Computed values

Pt3Sn/Ru(0001) at +1% strain, 150 °C
functional: RPBE adsorption energies and vibrations in a desorption rate by detailed balance
desorption temperature: 172 K

Pt overlayer on Pd/Rh(111) (−1.2% applied strain, 150 °C)
functional: RPBE adsorption energies and vibrations in a desorption rate by detailed balance
desorption temperature: 379 K

Pt3Sn/Re(0001) slab strained by +1.5% and held at 180 °C
functional: RPBE adsorption energies and vibrations in a desorption rate by detailed balance
desorption temperature: 217 K

Rh3Cu/Ir(111) slab strained by −0.3% and held at 180 °C
functional: RPBE adsorption energies and vibrations in a desorption rate by detailed balance
desorption temperature: 490 K

Pt overlayer on Re/Ru(0001) held at 0 °C
functional: RPBE adsorption energies and vibrations in a desorption rate by detailed balance
desorption temperature: 265 K